{"compound": "MgCd5S2Se4", "space_group": "R3", "system": "neutral Cd vacancy (next to 4 Se), 24-atom cell, from the pure elements", "method": "DFT (PBEsol)", "E_form [eV]": 3.56}
{"compound": "CsRbMg2P2", "space_group": "P4mm", "method": "HSE12", "remark": "doubtful: it includes the strain energy of another functional's geometry", "formation energy referenced to the P4/nmm phases of CsMgP and RbMgP [meV atom⁻¹]": 3.776}
{"compound": "InGaP2", "space_group": "P-4m2", "system": "Al substituting for Ga (site 3 of 3), 1 in 8", "method": "HSEsol", "computed widest band gap in the vicinity of the Fermi level [eV]": 1.857, "computed ε(lowest unoccupied) − ε(highest occupied) [eV]": 1.857, "experiment": "undoped Ga0.5In0.5P (alloy, F-43m): band gap 1.9 eV (298 K, direct, random alloy (disordered Ga/In))"}
{"compound": "Pd4Ag", "space_group": "Immm", "system": "(001) surface, 13.8 Å film", "method": "DFT (PBEsol)", "surface energy [J/m²]": 2.02}